Within PBE, Ag3 Al3 Ni1 (#8) is found to have a density of states within about 0.2 eV of the Fermi level of 0.238 states/eV per atom.
Within mBJ, Cd1 Mg1 S1 Se1 (#25) is found to have a hole mass (harmonic mean over directions) of 0.642 m_e.